Computed values

NiHf3S6 in R-3, rhombohedral by DFT (r2SCAN) => plasma frequency 1.42 eV, rms Fermi velocity 2.34 ×10⁵ m/s, resistivity times mean free path 60.6 ×10⁻¹⁶ Ω m², lowest plasma frequency 1.39 eV, highest plasma frequency 1.44 eV, resistivity times mean free path along best axis 60.4 ×10⁻¹⁶ Ω m²
Sr3Pt8Sn in R3m, rhombohedral by DFT (r2SCAN) => plasma frequency 3.46 eV, rms Fermi velocity 4.00 ×10⁵ m/s, resistivity times mean free path 17.6 ×10⁻¹⁶ Ω m², lowest plasma frequency 3.17 eV, highest plasma frequency 3.60 eV, resistivity times mean free path along best axis 16.3 ×10⁻¹⁶ Ω m²
Y5Ru4Si14 in P21/c, monoclinic by DFT (r2SCAN) => plasma frequency 1.69 eV, rms Fermi velocity 2.40 ×10⁵ m/s, resistivity times mean free path 47.1 ×10⁻¹⁶ Ω m², lowest plasma frequency 1.36 eV, highest plasma frequency 2.17 eV, resistivity times mean free path along best axis 34.7 ×10⁻¹⁶ Ω m²
CaLa in P4/nmm, tetragonal by DFT (r2SCAN) => plasma frequency 2.21 eV, rms Fermi velocity 2.74 ×10⁵ m/s, resistivity times mean free path 29.7 ×10⁻¹⁶ Ω m², lowest plasma frequency 2.16 eV, highest plasma frequency 2.30 eV, resistivity times mean free path along best axis 29.2 ×10⁻¹⁶ Ω m²
Ag5Au5Al2 in C2/m by DFT (r2SCAN) => plasma frequency 6.70 eV, rms Fermi velocity 10.6 ×10⁵ m/s, resistivity times mean free path 12.0 ×10⁻¹⁶ Ω m², lowest plasma frequency 6.35 eV, highest plasma frequency 6.92 eV, resistivity times mean free path along best axis 11.3 ×10⁻¹⁶ Ω m²
Ba2PdPt2 in Immm, orthorhombic by DFT (r2SCAN) => plasma frequency 1.98 eV, rms Fermi velocity 3.75 ×10⁵ m/s, resistivity times mean free path 54.0 ×10⁻¹⁶ Ω m², lowest plasma frequency 1.50 eV, highest plasma frequency 2.26 eV, resistivity times mean free path along best axis 39.1 ×10⁻¹⁶ Ω m²
YMgGe in I4/mmm, tetragonal by DFT (r2SCAN) => plasma frequency 2.98 eV, rms Fermi velocity 4.63 ×10⁵ m/s, resistivity times mean free path 27.1 ×10⁻¹⁶ Ω m², lowest plasma frequency 2.09 eV, highest plasma frequency 3.33 eV, resistivity times mean free path along best axis 22.1 ×10⁻¹⁶ Ω m²
Y4Bi2AsP in P2/m, monoclinic by r2SCAN+rVV10 => plasma frequency 2.35 eV, rms Fermi velocity 6.37 ×10⁵ m/s, resistivity times mean free path 58.3 ×10⁻¹⁶ Ω m², lowest plasma frequency 2.16 eV, highest plasma frequency 2.50 eV, resistivity times mean free path along best axis 52.2 ×10⁻¹⁶ Ω m²